First-principles data

formula; symmetry; theory; result
K2LaReO6; Fm-3m; r2SCAN; "3p orbital population per K atom (occupied states) 6.0; band center ε_3p − E_VBM of occupied K states -12.03 eV; 5d orbital population per La atom (occupied states) 1.2; band center ε_5d − E_VBM of occupied La states -2.48 eV; 4f orbital population per La atom (occupied states) 0.2; band center ε_4f − E_VBM of occupied La states -1.53 eV"
PbAlBrCl4; C2/m; r2SCAN+rVV10; "3p orbital population per Cl atom (occupied states) 5.5; band center ε_3p − E_VBM of occupied Cl states -2.17 eV"
Ag8CuF6; P-1; r2SCAN; "4d orbital population per Ag atom (occupied states) 9.9; barycentre of the filled part of the Ag 4d band referenced to the Fermi energy -3.69 eV; 3d orbital population per Cu atom (occupied states) 9.2; barycentre of the filled part of the Cu 3d band referenced to the Fermi energy -2.98 eV; 2p orbital population per F atom (occupied states) 5.7; barycentre of the filled part of the F 2p band referenced to the Fermi energy -5.30 eV"
K₂BeSnS₄ (potassium beryllium tin sulfide); I-4, No. 82; r2SCAN+rVV10; "3p orbital population per K atom (occupied states) 6.0; band center ε_3p − E_VBM of occupied K states -12.80 eV; 5s orbital population per Sn atom (occupied states) 1.2; band center ε_5s − E_VBM of occupied Sn states -7.86 eV; 5p orbital population per Sn atom (occupied states) 2.0; 3p orbital population per S atom (occupied states) 4.8"
Sc₆As₃P₂Te; C2/m, No. 12; r2SCAN; "3d orbital population per Sc atom (occupied states) 1.8; 4s orbital population per As atom (occupied states) 1.6; barycentre of the filled part of the As 4s band referenced to the Fermi energy -11.12 eV; 4p orbital population per As atom (occupied states) 4.1; barycentre of the filled part of the As 4p band referenced to the Fermi energy -3.00 eV; 3p orbital population per P atom (occupied states) 4.1"
Ti2IrS6; C2/m; r2SCAN+rVV10; "3d orbital population per Ti atom (occupied states) 2.7; barycentre of the filled part of the Ti 3d band referenced to the Fermi energy -3.02 eV; 5d orbital population per Ir atom (occupied states) 7.4; barycentre of the filled part of the Ir 5d band referenced to the Fermi energy -3.31 eV; 3p orbital population per S atom (occupied states) 4.4; barycentre of the filled part of the S 3p band referenced to the Fermi energy -3.04 eV"
KNaCoO₃ (potassium sodium cobalt oxide); C2/c, No. 15; r2SCAN+U; "3p orbital population per K atom (occupied states) 5.9; band center ε_3p − E_VBM of occupied K states -12.17 eV; 3d orbital population per Co atom (occupied states) 6.8; band center ε_3d − E_VBM of occupied Co states -4.13 eV; 2p orbital population per O atom (occupied states) 5.0; band center ε_2p − E_VBM of occupied O states -2.24 eV"
ScTi3Ga3; P63/m; r2SCAN; "4p orbital population per Ga atom (occupied states) 2.4; barycentre of the filled part of the Ga 4p band referenced to the Fermi energy -2.91 eV"
Sr₂ScNpO₆ (strontium scandium neptunium oxide); P2₁/c, No. 14; r2SCAN+U; "3d orbital population per Sc atom (occupied states) 1.2; band center ε_3d − E_VBM of occupied Sc states -3.67 eV; 6d orbital population per Np atom (occupied states) 1.7; band center ε_6d − E_VBM of occupied Np states -4.13 eV; 5f orbital population per Np atom (occupied states) 3.6; band center ε_5f − E_VBM of occupied Np states -1.84 eV"
Ho(SO₄)(OH); P2₁/c, No. 14; r2SCAN; "5d orbital population per Ho atom (occupied states) 1.2; band center ε_5d − E_VBM of occupied Ho states -3.69 eV; 1s orbital population per H atom (occupied states) 0.3; band center ε_1s − E_VBM of occupied H states -5.15 eV; 3p orbital population per S atom (occupied states) 1.2; band center ε_3p − E_VBM of occupied S states -6.23 eV"
PbHg₄F₁₀ (lead mercury fluoride); I4/m, No. 87; r2SCAN; "2p orbital population per F atom (occupied states) 5.7; band center ε_2p − E_VBM of occupied F states -2.95 eV"
C₈H₁₃N₂O₅P; Pc, No. 7; r2SCAN+rVV10; "2p orbital population per O atom (occupied states) 4.8; band center ε_2p − E_VBM of occupied O states -3.20 eV; 2p orbital population per N atom (occupied states) 3.2; band center ε_2p − E_VBM of occupied N states -6.44 eV"
LaTiPt₂Al intermetallic; I-4m2, No. 119; r2SCAN; "5d orbital population per La atom (occupied states) 2.1; barycentre of the filled part of the La 5d band referenced to the Fermi energy -2.50 eV; 4f orbital population per La atom (occupied states) 0.2; barycentre of the filled part of the La 4f band referenced to the Fermi energy -2.16 eV; 3d orbital population per Ti atom (occupied states) 2.8; barycentre of the filled part of the Ti 3d band referenced to the Fermi energy -2.16 eV"
Ti₄Bi₂N (titanium bismuth nitride); I4/mmm, No. 139; r2SCAN; "3d orbital population per Ti atom (occupied states) 2.9; barycentre of the filled part of the Ti 3d band referenced to the Fermi energy -1.89 eV; 6s orbital population per Bi atom (occupied states) 1.7; barycentre of the filled part of the Bi 6s band referenced to the Fermi energy -11.79 eV; 6p orbital population per Bi atom (occupied states) 3.8; barycentre of the filled part of the Bi 6p band referenced to the Fermi energy -3.44 eV"
C16H16N2S2; P-1; r2SCAN+rVV10; "3p orbital population per S atom (occupied states) 4.4; band center ε_3p − E_VBM of occupied S states -1.27 eV"
V₁₂IrPt₃ intermetallic; Pmmm, No. 47; r2SCAN; "3d orbital population per V atom (occupied states) 4.0; barycentre of the filled part of the V 3d band referenced to the Fermi energy -1.93 eV; 5d orbital population per Ir atom (occupied states) 7.8; barycentre of the filled part of the Ir 5d band referenced to the Fermi energy -4.08 eV; 5d orbital population per Pt atom (occupied states) 8.7; barycentre of the filled part of the Pt 5d band referenced to the Fermi energy -4.93 eV"
V₃OF₁₁; P1, No. 1; r2SCAN+U+rVV10; "3d orbital population per V atom (occupied states) 2.7; band center ε_3d − E_VBM of occupied V states -3.91 eV; 2p orbital population per O atom (occupied states) 4.4; band center ε_2p − E_VBM of occupied O states -2.59 eV; 2p orbital population per F atom (occupied states) 5.5; band center ε_2p − E_VBM of occupied F states -3.78 eV"
NdScSi; I4/mmm; r2SCAN; "5d orbital population per Nd atom (occupied states) 2.2; barycentre of the filled part of the Nd 5d band referenced to the Fermi energy -1.60 eV; 3d orbital population per Sc atom (occupied states) 1.8; barycentre of the filled part of the Sc 3d band referenced to the Fermi energy -1.50 eV; 3p orbital population per Si atom (occupied states) 3.3; barycentre of the filled part of the Si 3p band referenced to the Fermi energy -2.00 eV"
MnTaO₄ (manganese tantalum oxide); P2/c, No. 13; r2SCAN+U; "3d orbital population per Mn atom (occupied states) 4.9; band center ε_3d − E_VBM of occupied Mn states -3.93 eV; 5d orbital population per Ta atom (occupied states) 2.3; band center ε_5d − E_VBM of occupied Ta states -4.83 eV; 2p orbital population per O atom (occupied states) 5.0; band center ε_2p − E_VBM of occupied O states -3.64 eV"
La₅IrAg₂ intermetallic; Pbam, No. 55; r2SCAN; "4d orbital population per Ag atom (occupied states) 9.7; barycentre of the filled part of the Ag 4d band referenced to the Fermi energy -5.16 eV"
rocksalt calcium telluride; -; r2SCAN+rVV10; "5s orbital population per Te atom (occupied states) 1.8; band center ε_5s − E_VBM of occupied Te states -10.10 eV; 5p orbital population per Te atom (occupied states) 5.4; band center ε_5p − E_VBM of occupied Te states -1.66 eV"
La₄SbAsSe₂; P2/m, No. 10; r2SCAN+rVV10; "5d orbital population per La atom (occupied states) 2.0; 4f orbital population per La atom (occupied states) 0.2; barycentre of the filled part of the La 4f band referenced to the Fermi energy -2.19 eV; 5s orbital population per Sb atom (occupied states) 1.4; barycentre of the filled part of the Sb 5s band referenced to the Fermi energy -9.25 eV; 5p orbital population per Sb atom (occupied states) 3.6"
CaPdGa₂Ge (calcium palladium gallium germanide); Imm2, No. 44; r2SCAN; "4s orbital population per Ge atom (occupied states) 1.3; barycentre of the filled part of the Ge 4s band referenced to the Fermi energy -9.07 eV; 4p orbital population per Ge atom (occupied states) 3.2; barycentre of the filled part of the Ge 4p band referenced to the Fermi energy -3.19 eV"
Y2Pt4Ga5; Fmmm; r2SCAN; "4d orbital population per Y atom (occupied states) 2.0; barycentre of the filled part of the Y 4d band referenced to the Fermi energy -2.80 eV; 5d orbital population per Pt atom (occupied states) 9.0; barycentre of the filled part of the Pt 5d band referenced to the Fermi energy -3.80 eV; 4s orbital population per Ga atom (occupied states) 1.0; barycentre of the filled part of the Ga 4s band referenced to the Fermi energy -7.52 eV"
ordered LaPd₂Ge₀.₅Si₁.₅; P-4m2, No. 115; r2SCAN; "5d orbital population per La atom (occupied states) 2.2; barycentre of the filled part of the La 5d band referenced to the Fermi energy -2.62 eV; 4f orbital population per La atom (occupied states) 0.2; barycentre of the filled part of the La 4f band referenced to the Fermi energy -2.11 eV; 4d orbital population per Pd atom (occupied states) 9.2; barycentre of the filled part of the Pd 4d band referenced to the Fermi energy -3.87 eV"
HfPd₂Zn intermetallic; Fm-3m, No. 225; r2SCAN; "5d orbital population per Hf atom (occupied states) 3.0; barycentre of the filled part of the Hf 5d band referenced to the Fermi energy -3.03 eV; 4d orbital population per Pd atom (occupied states) 9.3; barycentre of the filled part of the Pd 4d band referenced to the Fermi energy -3.78 eV; 3d orbital population per Zn atom (occupied states) 10; barycentre of the filled part of the Zn 3d band referenced to the Fermi energy -7.35 eV"
NaUCl₆ (sodium uranium chloride); C2/m, No. 12; r2SCAN+rVV10; "6d orbital population per U atom (occupied states) 2.5; 5f orbital population per U atom (occupied states) 2.7; band center ε_5f − E_VBM of occupied U states -1.27 eV; 3p orbital population per Cl atom (occupied states) 5.3; band center ε_3p − E_VBM of occupied Cl states -2.19 eV"
BaPt₂GeSb; P2₁/m, No. 11; r2SCAN; "5p orbital population per Ba atom (occupied states) 6.0; barycentre of the filled part of the Ba 5p band referenced to the Fermi energy -13.26 eV; 5d orbital population per Pt atom (occupied states) 9.1; barycentre of the filled part of the Pt 5d band referenced to the Fermi energy -3.42 eV; 4s orbital population per Ge atom (occupied states) 1.6; barycentre of the filled part of the Ge 4s band referenced to the Fermi energy -8.56 eV"
RbYbHfF₇ (rubidium ytterbium hafnium fluoride); Cmcm, No. 63; r2SCAN; "4p orbital population per Rb atom (occupied states) 6.0; barycentre of the filled part of the Rb 4p band referenced to the Fermi energy -14.16 eV; 5d orbital population per Yb atom (occupied states) 0.6; barycentre of the filled part of the Yb 5d band referenced to the Fermi energy -9.44 eV; 4f orbital population per Yb atom (occupied states) 13.9; barycentre of the filled part of the Yb 4f band referenced to the Fermi energy -0.20 eV"
Cr₅Rh intermetallic; P4/mmm, No. 123; r2SCAN; "3d orbital population per Cr atom (occupied states) 5.0; barycentre of the filled part of the Cr 3d band referenced to the Fermi energy -2.47 eV; 4d orbital population per Rh atom (occupied states) 8.3; barycentre of the filled part of the Rh 4d band referenced to the Fermi energy -2.97 eV"
KCN₄HO₅; Cc, No. 9; r2SCAN; "3p orbital population per K atom (occupied states) 6.0; band center ε_3p − E_VBM of occupied K states -10.83 eV; 2p orbital population per C atom (occupied states) 1.7; band center ε_2p − E_VBM of occupied C states -6.23 eV; 2p orbital population per N atom (occupied states) 2.6; band center ε_2p − E_VBM of occupied N states -5.16 eV"
Li₁₃In₃ intermetallic; Fd-3m, No. 227; r2SCAN; "5s orbital population per In atom (occupied states) 1.4; barycentre of the filled part of the In 5s band referenced to the Fermi energy -5.37 eV; 5p orbital population per In atom (occupied states) 3.4; barycentre of the filled part of the In 5p band referenced to the Fermi energy -1.32 eV"